PET-OMat, Reuss's bound at 300 K (on a structure that the potential relaxed and DFT didn't) run on TbPO4 [Cmcm] finished: KR (300 K, MLIP) = 105 GPa